Within r2SCAN meta-GGA, As1 Fe1 S1 [Pmn21] is found to have a nearest neighbours (Fe–S) of 2.24 Å and a nearest neighbours (Fe–As) of 2.34 Å. Within r2SCAN meta-GGA, N3 V4 [I4/mmm] is found to have a nearest neighbours (V–N) of 1.99 Å. Y3Ir8Cu [R3m] was studied in r2SCAN meta-GGA, where its nearest neighbours (Ir–Ir) equals 2.61 Å, its nearest neighbours (Ir–Cu) equals 2.75 Å and its nearest neighbours (Y–Ir) equals 2.98 Å. Within r2SCAN+U, Bi1 Cu3 O4 [Pm-3n] is found to have a nearest neighbours (Cu–O) of 2.02 Å and a nearest neighbours (Bi–O) of 2.47 Å. Cl6 Re1 Tl1 [C2/c] was studied in r2SCAN+rVV10, where its nearest neighbours (Re–Cl) equals 2.31 Å and its nearest neighbours (Tl–Cl) equals 3.11 Å. Within r2SCAN meta-GGA, As2 C2 Mn1 Ti3 [P3m1] is found to have a nearest neighbours (Mn–C) of 2.10 Å, a nearest neighbours (Ti–C) of 2.14 Å, a nearest neighbours (Mn–As) of 2.46 Å and a nearest neighbours (Ti–As) of 2.61 Å. Within r2SCAN meta-GGA, Al3 Li1 Ni4 [P4/mmm] is found to have a nearest neighbours (Ni–Al) of 2.43 Å and a nearest neighbours (Li–Ni) of 2.46 Å. Pd2Au6Sn [P42/mnm] was studied in r2SCAN meta-GGA, where its nearest neighbours (Pd–Sn) equals 2.69 Å and its nearest neighbours (Au–Au) equals 2.84 Å.